crystal; space group; system; theory; remark; workfunction [eV]
(100)-oriented Pd7ZrAs2 surface; I4/mmm, #139; film thickness 4.0 Å; DFT (r2SCAN); -; 4.6
AuTa; -; (101) film, ~12 Å thick ({111} of the parent cubic lattice), outermost Ta replaced by V; hybrid DFT (HSE06); doubtful: the result may owe much to the strain of another method's geometry; 4.1
In2PSb; P21/m; (010) surface, 11.0 Å film; BEEF-vdW; -; 4.4
(101)-oriented Ti2HfGe2 surface; P4/mbm, #127; film thickness 12.2 Å; optPBE-vdW; -; 4.0
(11-20)-oriented Sn2Ir3Ti2 surface; R3m, #160; film thickness 11.0 Å; r2SCAN+SOC; -; 4.4
(101)-oriented MoSi2-type PdTi2 surface; -; film thickness 5.9 Å; r2SCAN+SOC; -; 3.5
Ti2Pt; I4/mmm; (100) surface, 9.4 Å film; MS-PBEl; -; 3.6
(110)-oriented Ge2SnTe4 surface; C2/m, #12; film thickness 7.7 Å; MS1; -; 4.7
(10-10)-oriented Ga3Ni4Mg surface; R-3m, #166; film thickness 5.9 Å; DFT (r2SCAN); -; 4.2
ordered Hf0.5Zr0.5STe; C2/m, #12; sheet, layer count 2; rVV10; -; 5.1
(11-20)-oriented AlCu5AgPt surface; R3m, #160; film thickness 4.2 Å; hybrid DFT (HSE06); -; 4.5
W4B3; -; (010) film, thickness ~8 Å, Mo replacing the outermost W atoms; vdW-DF3-opt1; -; 4.7
CaIrSn; -; (100) film, about 11 Å thick (on the ordered crystal's own axes), with Sr for the outermost Ca; WC; -; 3.0
Nb3Se2; I4/mmm, #139; sheet, layer count 3; optB88-vdW; -; 4.3
(101)-oriented ZnTi surface; P4/mmm, #123; film thickness 13.5 Å; r2SCAN+rVV10; -; 4.5
Fe2PVO7; -; (010) film, about 8 Å thick ({11-20} on the underlying hexagonal axes), with Se for the outermost O; DFT (PBEsol); -; 5.4
(10-10)-oriented Cu2Ti surface; P63/mmc, #194; film thickness 4.2 Å; HSE12; -; 3.5
Ir8Rh; I4/mmm; (100) surface, 16.2 Å film; MS-B86bl; -; 4.8
AgFeY3; -; (010) film, film thickness ~8 Å, plane indexed on the ordered lattice; DFT (PBEsol); -; 3.0
(11-20)-oriented In3Pd2 surface; P-3m1, #164; film thickness 4.5 Å; SCAN+rVV10; -; 4.5
(110)-oriented Rh2WMg surface; P4/mmm, #123; film thickness 4.0 Å; MS-PBEl; -; 4.4
Mo2NbS2Se4; Cm, #8; sheet, layer count 2; r2SCAN+D3(BJ); -; 5.7
(010)-oriented TaSiC2 surface; Cm, #8; film thickness 8.1 Å; DFT (PBEsol); -; 4.2
Fe5Pt4Pd; P4/mmm; (110) surface, 7.6 Å film; hybrid DFT (HSE06); doubtful: the cells may be in different spin or electronic states, so their differences needn't come from the stated change; 4.7
Ba3AlN3; P63/m; (11-20) surface, 8.0 Å film; TM; -; 2.3
(100)-oriented BiSnIn surface; I4mm, #107; film thickness 3.6 Å; DFT (PBEsol); -; 4.0
Ni3Fe7; -; (100) film, ~13 Å thick ({110} of the parent cubic lattice), outermost Fe replaced by Ru; hybrid DFT (HSE06); doubtful; 4.4
MgCu3Zn2; P63/mmc; (10-10) surface, 3.6 Å film; WC; -; 3.7
SrAu2AgGe; -; (010) film, about 9 Å thick ({100} on the underlying tetragonal axes); hybrid DFT (HSE06); -; 3.6
(101)-oriented Bi2CoTi4 surface; I4/mcm, #140; film thickness 6.5 Å; hybrid DFT (HSE06); -; 3.6
(100)-oriented GaAg3Sr surface; I4mm, #107; film thickness 4.7 Å; MS-B86bl; -; 3.3
(110)-oriented L21 AlRh2Mn surface; -; film thickness 8.4 Å; DFT (LDA); -; 4.8